Relaxed structures from a DFT study of As on Se's site at the Se core of the 30° Shockley partial in ZnSe (F-43m)

They can include metastable forms and reference structures, such as a clean host or a free molecule. Learned potentials proposed many of the starting structures, and made any amorphous part.

The defect in the dipole's cell (AsSe287Zn288, charge +2, net moment 1 μB), relaxed in r2SCAN:
576
Lattice="21.4935 -19.6491 0.9503 20.2659 19.6491 -1.1305 0 0 16.0278" pbc="T T T"
Se 10.999 9.367 -0.541
Zn 27.224 10.213 -0.527
Se 27.224 12.643 -0.49
Se 15.678 6.099 -0.383
Se 22.652 6.124 -0.353
Zn 17.994 6.919 -0.35
Zn 24.946 6.956 -0.416
Se 17.976 9.376 -0.381
Se 24.922 9.395 -0.434
Zn 13.324 10.18 -0.442
Zn 20.289 10.198 -0.379
Se 13.348 12.653 -0.438
Se 20.295 12.652 -0.357
Zn 15.678 13.46 -0.366
Zn 22.605 13.476 -0.391
Zn 22.715 3.679 -0.272
Se 22.624 15.928 -0.32
Zn 18.061 16.76 -0.27
Se 25.239 -0.425 -0.074
Zn 20.6 0.405 -0.09
Zn 27.484 0.462 -0.098
Se 16.161 -3.691 0.136
Zn 18.454 -2.868 0.073
Zn 25.423 -2.882 0.116
Se 30.199 -3.628 0.227
Se 13.918 -6.975 0.333
Zn 30.181 -6.13 0.321
Zn 11.583 -2.872 0.27
Zn 9.309 -6.339 0.516
Se 9.376 -3.936 0.578
Zn 32.55 -2.915 0.571
Se 37.223 -3.723 0.658
Zn 4.661 -2.893 0.74
Se 39.684 -0.427 0.811
Se 4.641 -0.426 0.877
Se 32.766 -0.42 0.854
Zn 37.403 0.414 0.856
Zn 2.399 0.462 0.962
Se 37.575 2.862 1.056
Zn 5.093 3.695 1.222
Zn 33.077 3.791 1.201
Se 33.062 6.207 1.271
Zn 30.738 0.668 1.4
Se 30.749 3.033 1.45
Zn 7.515 6.894 1.391
Se 9.923 2.768 1.467
Se 12.185 6.101 1.537
Zn 28.406 7.017 1.457
Se 28.403 9.443 1.469
Zn 26.064 13.469 1.521
Zn 12.241 3.641 1.596
Se 26.124 6.154 1.585
Zn 14.51 6.915 1.61
Zn 21.481 6.939 1.649
Se 14.496 9.379 1.571
Se 21.456 9.389 1.622
Zn 16.818 10.192 1.621
Zn 23.762 10.212 1.577
Se 16.834 12.653 1.638
Se 23.757 12.659 1.601
Se 16.937 2.848 1.716
Se 23.89 2.856 1.741
Zn 19.243 3.665 1.739
Zn 26.154 3.719 1.659
Se 19.176 6.117 1.66
Zn 19.154 13.474 1.654
Se 19.199 15.933 1.725
Zn 21.517 16.771 1.705
Se 8.079 -0.643 1.792
Zn 10.378 0.346 1.795
Se 14.806 -0.426 1.911
Se 21.775 -0.42 1.927
Se 28.703 -0.409 1.931
Zn 17.102 0.4 1.891
Zn 24.057 0.413 1.911
Se 24.231 -16.755 2.114
Zn 19.628 -15.94 2.133
Se 19.626 -3.682 2.086
Se 26.635 -3.675 2.14
Zn 14.99 -2.865 2.13
Zn 21.927 -2.87 2.076
Se 19.695 -13.492 2.205
Se 26.654 -13.502 2.234
Zn 22.014 -12.666 2.19
Se 22.037 -10.212 2.205
Zn 17.412 -9.392 2.243
Zn 24.355 -9.402 2.224
Se 17.382 -6.948 2.22
Se 24.351 -6.941 2.185
Zn 19.689 -6.132 2.171
Zn 26.671 -6.148 2.232
Zn 28.957 -2.896 2.187
Zn 15.118 -12.645 2.29
Se 29.018 -10.273 2.312
Se 15.1 -10.212 2.327
Se 31.349 -6.957 2.344
Zn 12.744 -6.154 2.332
Se 12.709 -3.715 2.277
Zn 31.334 -9.442 2.397
Zn 10.46 -9.425 2.494
Zn 33.685 -6.181 2.51
Zn 8.134 -3.053 2.466
Se 10.449 -6.997 2.553
Se 33.73 -3.701 2.577
Se 5.803 -3.734 2.713
Zn 36.082 -2.904 2.667
Se 36.232 -0.437 2.848
Zn 5.951 0.427 2.761
Zn 40.83 0.424 2.836
Zn 33.987 0.46 2.88
Se 1.353 -0.419 2.979
Zn 36.471 3.715 3.072
Se 6.324 2.824 3.189
Se 34.147 2.886 3.183
Zn 31.908 7.017 3.295
Zn 8.713 3.579 3.422
Se 8.678 6.063 3.416
Se 29.586 6.234 3.448
Zn 29.55 3.825 3.469
Zn 11.001 6.908 3.524
Se 11.004 9.385 3.468
Zn 27.236 10.259 3.48
Se 27.228 12.7 3.518
Se 13.442 2.845 3.643
Se 15.693 6.118 3.627
Zn 24.952 6.975 3.592
Se 17.988 9.389 3.627
Se 24.936 9.418 3.574
Zn 13.331 10.19 3.567
Zn 20.302 10.211 3.629
Se 13.353 12.662 3.57
Zn 15.683 13.465 3.643
Zn 22.627 13.497 3.618
Se 27.329 2.89 3.668
Zn 15.759 3.661 3.707
Zn 22.718 3.686 3.735
Se 22.659 6.133 3.654
Zn 18.008 6.932 3.659
Se 20.314 12.667 3.65
Se 22.675 15.953 3.687
Zn 18.069 16.759 3.741
Se 20.428 2.855 3.756
Se 11.347 -0.446 3.914
Se 18.293 -0.415 3.907
Se 25.242 -0.423 3.931
Zn 13.65 0.399 3.905
Zn 20.586 0.408 3.907
Zn 27.486 0.465 3.909
Se 20.761 -16.774 4.129
Zn 23.086 -15.936 4.122
Se 16.152 -3.683 4.136
Se 23.116 -3.681 4.092
Zn 18.447 -2.861 4.076
Zn 25.425 -2.88 4.122
Se 23.165 -13.484 4.191
Zn 18.559 -12.664 4.217
Zn 25.492 -12.668 4.226
Se 18.565 -10.217 4.24
Se 25.524 -10.21 4.232
Zn 20.879 -9.398 4.209
Se 20.86 -6.946 4.176
Se 27.862 -6.944 4.248
Zn 16.215 -6.129 4.221
Zn 23.172 -6.138 4.18
Se 30.201 -3.626 4.234
Se 16.243 -13.493 4.28
Zn 13.941 -9.391 4.337
Zn 27.855 -9.421 4.295
Se 13.912 -6.954 4.329
Zn 30.183 -6.127 4.327
Zn 11.521 -2.888 4.252
Se 11.629 -10.206 4.479
Zn 9.259 -6.097 4.529
Se 9.207 -3.635 4.568
Zn 32.552 -2.915 4.578
Se 37.229 -3.72 4.667
Zn 4.726 -2.865 4.756
Se 4.916 -0.405 4.837
Se 39.685 -0.429 4.827
Se 32.766 -0.419 4.861
Zn 2.601 0.424 4.939
Zn 37.406 0.416 4.867
Se 37.58 2.863 5.063
Zn 5.114 3.685 5.174
Zn 33.079 3.792 5.208
Se 33.065 6.208 5.277
Zn 30.738 0.67 5.407
Zn 7.502 6.936 5.383
Se 9.913 2.821 5.486
Se 30.75 3.035 5.456
Se 12.191 6.116 5.547
Zn 28.408 7.037 5.461
Se 28.404 9.466 5.473
Zn 26.081 13.512 5.541
Zn 12.239 3.654 5.615
Se 26.128 6.165 5.591
Zn 14.515 6.926 5.618
Se 14.503 9.39 5.578
Se 21.467 9.402 5.63
Zn 16.825 10.201 5.627
Zn 23.772 10.232 5.584
Se 16.844 12.662 5.645
Se 23.775 12.681 5.613
Se 16.95 2.857 5.731
Se 23.893 2.861 5.747
Zn 26.156 3.728 5.665
Se 19.185 6.127 5.67
Zn 21.49 6.951 5.657
Zn 19.166 13.484 5.66
Se 19.222 15.942 5.731
Zn 21.545 16.784 5.708
Zn 19.254 3.674 5.75
Se 14.828 -0.413 5.925
Se 21.774 -0.417 5.921
Se 28.703 -0.407 5.937
Zn 10.246 0.393 5.896
Zn 17.122 0.406 5.895
Zn 24.056 0.417 5.913
Se 24.266 -16.772 6.102
Zn 19.633 -15.942 6.141
Se 19.625 -3.68 6.085
Se 26.636 -3.673 6.147
Zn 14.97 -2.86 6.124
Zn 21.926 -2.867 6.079
Se 19.698 -13.493 6.212
Se 26.66 -13.503 6.216
Zn 22.016 -12.665 6.196
Se 22.039 -10.211 6.213
Zn 17.415 -9.391 6.247
Zn 24.358 -9.4 6.23
Se 17.384 -6.947 6.219
Se 24.352 -6.94 6.192
Zn 19.691 -6.13 6.174
Zn 26.672 -6.147 6.238
Zn 28.958 -2.894 6.193
Zn 15.121 -12.644 6.294
Se 15.105 -10.211 6.324
Se 29.015 -10.241 6.314
Zn 12.741 -6.13 6.329
Se 12.677 -3.69 6.261
Zn 31.338 -9.431 6.407
Se 31.352 -6.947 6.352
Zn 10.448 -9.364 6.477
Se 10.424 -6.923 6.512
Zn 33.688 -6.176 6.519
Se 33.733 -3.697 6.584
Zn 36.087 -2.903 6.674
Zn 8.126 -2.833 6.679
Se 5.832 -3.69 6.753
Zn 40.886 0.419 6.819
Se 1.426 -0.406 6.942
Se 36.234 -0.436 6.856
Zn 5.97 0.486 6.903
Zn 33.989 0.46 6.887
Se 8.198 -0.412 6.974
Zn 36.475 3.715 7.079
Se 6.269 2.912 7.2
Se 34.151 2.885 7.187
Zn 31.904 7.033 7.289
Zn 8.649 3.67 7.399
Se 8.663 6.131 7.409
Se 29.586 6.239 7.45
Zn 29.55 3.829 7.473
Zn 11.002 6.916 7.535
Se 11.008 9.393 7.477
Zn 27.235 10.265 7.49
Se 27.234 12.703 7.531
Se 13.454 2.85 7.649
Se 15.694 6.126 7.635
Zn 24.954 6.979 7.599
Se 17.99 9.394 7.634
Se 24.936 9.422 7.582
Zn 13.334 10.195 7.575
Zn 20.304 10.216 7.636
Se 13.357 12.666 7.577
Zn 15.688 13.469 7.649
Zn 22.629 13.503 7.628
Se 27.329 2.893 7.672
Zn 15.768 3.672 7.72
Zn 22.723 3.691 7.743
Se 22.663 6.138 7.662
Zn 18.01 6.938 7.667
Se 20.317 12.671 7.659
Se 22.674 15.957 7.704
Zn 18.08 16.764 7.742
Se 20.435 2.858 7.766
Se 11.464 -0.437 7.932
Se 18.317 -0.415 7.904
Se 25.239 -0.422 7.935
Zn 20.604 0.411 7.909
Zn 27.483 0.467 7.913
Zn 13.724 0.418 7.958
Se 20.778 -16.777 8.129
Zn 23.106 -15.945 8.111
Se 16.148 -3.686 8.123
Se 23.115 -3.679 8.097
Zn 18.444 -2.863 8.075
Zn 25.424 -2.88 8.129
Se 23.173 -13.49 8.19
Zn 18.562 -12.663 8.223
Zn 25.5 -12.677 8.218
Se 18.567 -10.216 8.245
Se 25.527 -10.214 8.236
Zn 20.88 -9.397 8.216
Se 20.859 -6.944 8.182
Zn 16.214 -6.13 8.218
Zn 23.172 -6.136 8.186
Se 30.2 -3.624 8.241
Se 16.245 -13.492 8.284
Zn 13.94 -9.398 8.331
Zn 27.852 -9.413 8.306
Se 13.913 -6.964 8.311
Se 27.861 -6.937 8.257
Zn 30.183 -6.124 8.335
Zn 11.551 -2.861 8.298
Se 11.618 -10.187 8.458
Zn 9.283 -6.137 8.556
Se 9.268 -3.699 8.642
Zn 32.551 -2.913 8.585
Se 37.238 -3.716 8.672
Zn 4.718 -2.842 8.78
Se 39.711 -0.423 8.813
Se 4.839 -0.384 8.912
Se 32.763 -0.418 8.866
Zn 37.424 0.415 8.865
Zn 2.549 0.436 8.978
Zn 9.451 0.34 9.108
Se 37.586 2.863 9.068
Zn 5.082 3.716 9.194
Zn 33.078 3.791 9.208
Se 33.064 6.207 9.269
Zn 30.734 0.669 9.409
Se 9.806 2.798 9.408
Zn 7.493 6.951 9.398
Se 30.749 3.034 9.459
Zn 28.407 7.027 9.467
Se 28.404 9.455 9.477
Zn 26.084 13.517 9.55
Zn 12.185 3.571 9.605
Se 12.165 6.06 9.55
Se 26.127 6.161 9.597
Zn 14.487 6.899 9.625
Se 14.492 9.369 9.585
Se 21.466 9.403 9.638
Zn 16.814 10.189 9.634
Zn 23.772 10.234 9.593
Se 23.777 12.683 9.623
Se 16.957 2.855 9.738
Zn 26.156 3.725 9.671
Se 19.185 6.129 9.677
Zn 21.49 6.952 9.664
Se 16.838 12.653 9.652
Zn 19.159 13.479 9.666
Se 19.213 15.938 9.74
Zn 21.534 16.78 9.72
Se 23.894 2.859 9.754
Zn 19.257 3.678 9.758
Se 14.909 -0.428 9.939
Se 21.775 -0.417 9.932
Se 28.7 -0.408 9.943
Zn 17.177 0.407 9.905
Zn 24.057 0.414 9.921
Se 24.242 -16.76 10.119
Zn 19.642 -15.944 10.142
Se 19.621 -3.679 10.088
Zn 14.987 -2.876 10.129
Zn 21.924 -2.868 10.085
Se 19.702 -13.494 10.217
Se 26.649 -13.48 10.235
Zn 22.022 -12.67 10.198
Se 22.04 -10.215 10.219
Zn 24.36 -9.404 10.235
Se 17.38 -6.946 10.221
Se 24.351 -6.942 10.199
Zn 19.687 -6.129 10.179
Zn 26.671 -6.148 10.249
Se 26.634 -3.674 10.155
Zn 28.956 -2.894 10.201
Zn 15.12 -12.644 10.297
Se 15.101 -10.211 10.325
Se 29.012 -10.23 10.327
Zn 17.412 -9.39 10.25
Zn 12.762 -6.167 10.327
Se 12.717 -3.745 10.27
Zn 31.338 -9.429 10.415
Se 31.352 -6.946 10.36
Zn 10.455 -9.397 10.483
Se 10.446 -6.966 10.527
Zn 33.688 -6.175 10.525
Se 33.733 -3.696 10.59
Zn 8.165 -2.879 10.705
Zn 36.085 -2.901 10.676
Se 5.846 -3.683 10.766
Se 36.233 -0.433 10.849
Zn 40.862 0.421 10.834
Zn 33.987 0.463 10.887
Se 1.395 -0.409 10.971
Zn 5.949 0.457 10.952
Se 8.201 -0.432 11.063
Zn 36.473 3.717 11.082
Se 6.234 2.894 11.21
Se 34.148 2.889 11.191
Zn 31.909 7.003 11.292
Zn 8.599 3.648 11.362
Se 8.656 6.108 11.413
Zn 29.549 3.819 11.479
Se 29.586 6.228 11.455
Zn 10.997 6.898 11.53
Se 11.002 9.377 11.481
Zn 27.234 10.244 11.494
Se 27.233 12.681 11.533
Se 13.427 2.802 11.644
Se 15.679 6.107 11.639
Zn 24.952 6.97 11.605
Se 17.981 9.384 11.641
Se 24.933 9.412 11.587
Zn 13.328 10.184 11.58
Zn 20.295 10.208 11.642
Se 13.35 12.656 11.583
Zn 22.621 13.496 11.634
Se 11.593 -0.627 11.744
Se 27.328 2.886 11.679
Zn 15.738 3.649 11.715
Zn 22.722 3.686 11.75
Se 22.659 6.132 11.668
Zn 17.996 6.927 11.672
Se 20.309 12.664 11.665
Zn 15.68 13.461 11.654
Se 22.668 15.952 11.713
Zn 18.06 16.759 11.746
Se 20.435 2.855 11.773
Se 18.325 -0.416 11.935
Se 25.237 -0.425 11.944
Zn 20.609 0.408 11.926
Zn 27.482 0.462 11.922
Zn 13.739 0.361 11.954
Se 20.768 -16.775 12.142
Zn 23.092 -15.938 12.128
Se 16.163 -3.693 12.136
Se 23.111 -3.682 12.104
Zn 18.454 -2.864 12.086
Zn 25.421 -2.883 12.136
Se 23.169 -13.485 12.203
Zn 18.559 -12.662 12.226
Zn 25.493 -12.665 12.237
Se 25.524 -10.207 12.249
Zn 20.877 -9.397 12.22
Se 20.855 -6.945 12.188
Zn 16.218 -6.136 12.229
Zn 23.168 -6.14 12.193
Se 30.2 -3.625 12.249
Se 16.242 -13.49 12.29
Se 18.562 -10.214 12.251
Zn 13.946 -9.408 12.341
Zn 27.855 -9.419 12.326
Se 13.92 -6.976 12.328
Se 27.861 -6.942 12.269
Zn 30.183 -6.125 12.344
Zn 11.602 -2.937 12.347
Se 11.631 -10.223 12.456
Zn 9.286 -6.181 12.558
Zn 32.552 -2.913 12.591
Se 9.295 -3.748 12.664
Se 37.223 -3.722 12.677
Zn 9.835 0.503 12.748
Zn 4.72 -2.863 12.794
Se 39.676 -0.427 12.813
Se 32.768 -0.418 12.872
Zn 37.397 0.418 12.869
Se 4.827 -0.399 12.957
Zn 2.534 0.435 12.996
Se 37.576 2.865 13.076
Zn 5.074 3.718 13.208
Zn 33.078 3.79 13.219
Se 33.061 6.206 13.286
Zn 30.737 0.666 13.418
Se 9.805 2.802 13.406
Zn 7.507 6.906 13.427
Se 30.749 3.031 13.468
Zn 28.405 7.01 13.473
Se 28.402 9.434 13.482
Zn 12.214 3.575 13.611
Se 12.16 6.056 13.553
Se 26.123 6.15 13.604
Zn 14.486 6.892 13.631
Se 14.486 9.362 13.591
Se 21.455 9.39 13.643
Zn 16.808 10.182 13.641
Zn 23.761 10.212 13.597
Se 23.76 12.66 13.627
Zn 26.071 13.466 13.553
Se 16.943 2.848 13.737
Zn 26.154 3.716 13.679
Se 19.175 6.12 13.681
Zn 21.481 6.94 13.669
Se 16.828 12.646 13.658
Zn 19.147 13.471 13.671
Se 19.19 15.93 13.742
Zn 21.505 16.774 13.717
Se 23.891 2.853 13.762
Zn 19.246 3.669 13.761
Se 21.776 -0.42 13.948
Zn 17.16 0.403 13.93
Zn 24.057 0.41 13.932
Se 14.89 -0.441 13.969
Se 28.702 -0.41 13.951
Se 24.237 -16.763 14.134
Se 19.623 -3.682 14.102
Zn 15.01 -2.883 14.141
Zn 21.925 -2.871 14.095
Zn 19.63 -15.939 14.151
Se 19.696 -13.49 14.224
Se 26.649 -13.483 14.248
Zn 22.015 -12.664 14.207
Se 22.036 -10.211 14.226
Zn 24.356 -9.403 14.249
Se 17.378 -6.947 14.237
Se 24.349 -6.942 14.207
Zn 19.686 -6.132 14.189
Se 26.634 -3.675 14.162
Zn 28.956 -2.895 14.208
Zn 15.117 -12.646 14.307
Se 29.016 -10.263 14.34
Se 15.098 -10.212 14.342
Zn 17.41 -9.392 14.261
Zn 26.669 -6.149 14.257
Se 12.75 -3.767 14.317
Zn 31.335 -9.441 14.421
Se 31.349 -6.956 14.366
Zn 12.77 -6.193 14.353
Zn 10.466 -9.457 14.478
Se 10.469 -7.035 14.507
Zn 33.684 -6.181 14.532
Se 33.729 -3.701 14.597
Zn 8.189 -3.017 14.731
Zn 36.081 -2.903 14.685
Se 5.828 -3.739 14.774
Zn 40.812 0.427 14.83
Se 36.232 -0.436 14.864
Zn 33.986 0.461 14.899
Se 1.332 -0.413 14.957
Zn 5.875 0.498 15.003
Zn 36.469 3.717 15.092
Se 6.238 2.901 15.23
Se 34.146 2.887 15.202
Zn 31.907 7.011 15.311
As 7.986 -0.66 15.378
Se 8.674 6.023 15.435
Zn 8.639 3.521 15.466
Zn 29.55 3.819 15.489
Se 29.585 6.228 15.466
Zn 10.992 6.886 15.54
Se 13.418 2.801 15.652
Se 27.328 2.886 15.688
Zn 15.733 3.638 15.718
Se 11.332 -0.521 15.809
Se 20.426 2.85 15.778
Zn 13.592 0.331 15.895
Se 18.313 -0.42 15.952
Se 20.758 -16.773 16.149
Zn 23.084 -15.932 16.138
Se 23.113 -3.681 16.113
Se 23.164 -13.482 16.21
Zn 18.557 -12.663 16.236
Zn 20.875 -9.397 16.23
Se 20.856 -6.945 16.197
Zn 16.218 -6.135 16.246
Zn 23.168 -6.138 16.201
Se 16.24 -13.491 16.3
Zn 25.493 -12.678 16.254
Se 18.561 -10.215 16.26
Se 25.524 -10.216 16.258
Zn 27.855 -9.428 16.329
Se 27.861 -6.949 16.274
Zn 13.94 -9.409 16.361
Se 11.622 -10.213 16.49
